Computed values

r²SCAN molecular dynamics run on (110) surface of copper, initially bare, with 16.7 sulfur atoms added per square nanometer, recoil ejection of S from the surface, kick along the outward normal to the S atom, which has 4 S-Cu bonds to the surface and is outermost, 0.72 nm² cell at 0 K, one trajectory after a recoil of 5.734 eV finished: S rise (t = 129.6 fs) = 3.53 Å